{"formula": "amorphous SiO2 with an OH coverage of 4.1 nm⁻²", "case": "etch step (*O)SiF3 + HF(g) + NH3(g) → *OH + NH3(g) + SiF4(g) (HF breaking the last Si-O back bond, with NH3 as the proton's relay; once the site has reacted with 2 HF), initial Si site coordination: 3 F at 1.56/1.57/1.57 Å + 1 O at 1.60 Å, A_cell = 1.45 nm²", "xc": "HSE06-D3(BJ)//r2SCAN+rVV10", "remark": "not checked against measurements; one patch of a glass that a learned potential made; one site of one small amorphous model; the surface is metastable, as it has a lower form", "E_ads of both molecules together before reaction (negative if bound) [eV]": -1.28, "ΔEr from isolated reactants to desorbed products [eV]": -0.16, "E(adsorbed products) − E(separated reactants) [eV]": -1.08, "desorption energy (E_des) of both product molecules [eV]": 0.92}
{"formula": "Si(111), with one H on each top Si atom", "case": "etch step (*Si)SiBr3 + HF(g) + H2O(g) → *SiH + H2O(g) + SiBr3F(g) (HF breaking the last Si-Si back bond, with H2O as the proton's relay), 1.15 nm² cell", "xc": "HSE06-D3(BJ)//r2SCAN+rVV10", "remark": "not checked against measurements", "E_ads of both molecules together before reaction (negative if bound) [eV]": -0.72, "ΔEr from isolated reactants to desorbed products [eV]": -0.45, "E(adsorbed products) − E(separated reactants) [eV]": -1.03, "desorption energy (E_des) of both product molecules [eV]": 0.58}